{"compound": "orthorhombic Ba₂OCl₂", "space_group": "No. 72", "method": "r2SCAN+rVV10", "magnetization M [μB/atom]": 0.0}
{"compound": "NaAgAl2Te4", "space_group": "I-4", "method": "r2SCAN+rVV10", "magnetization M [μB/atom]": 0.0}
{"compound": "L12 Fe₃Al", "observed": "Fe3Al (Fm-3m): saturation moment per atom 1.3 μB", "method": "DFT-PBE", "magnetization M [μB/atom]": 1.7}
{"compound": "monoclinic BaCrF₄", "space_group": "No. 12", "method": "r2SCAN+U", "remark": "the magnetic order is undecided", "magnetization M [μB/atom]": 0.7}
{"compound": "trigonal Pb₃Mg₃HfO₆(SO₄)₂", "space_group": "No. 150", "method": "r2SCAN+rVV10", "magnetization M [μB/atom]": 0.0}
{"compound": "KScS2", "space_group": "R-3m", "method": "r2SCAN+rVV10", "magnetization M [μB/atom]": 0.0}
{"compound": "cubic ordered Mg₀.₇₅Cd₀.₂₅S", "space_group": "No. 215", "method": "HSEsol", "magnetization M [μB/atom]": 0.0}
{"compound": "olivine-type Mn₂GeSe₄", "method": "DFT (r2SCAN)", "magnetization M [μB/atom]": 0.0}